DFT results

DFT (PBEsol) predicts that CaMn<sub>2</sub>As<sub>2</sub> (space group P-3m1, trigonal) (-1% biaxial strain in the (0001) plane) (remark: doubtful) has a density of states within about 0.2 eV of the Fermi energy of 0.338 states/eV per atom.
PW91 predicts that ZrCo<sub>2</sub> (space group Fd-3m, cubic) has a density of states within about 0.2 eV of the Fermi energy of 1.217 states/eV per atom.
DFT (r2SCAN) gives ordered CdS<sub>0.5</sub>Se<sub>0.5</sub> (space group P4/mmm, tetragonal) (at 6 GPa) a density of states within about 0.2 eV of the Fermi energy of 0.023 states/eV per atom.
SCAN gives Sc (space group R-3m, rhombohedral) a density of states within about 0.2 eV of the Fermi energy of 1.813 states/eV per atom and a Fermi-surface average of v<sub>F</sub> of 2.184 10⁵ m/s.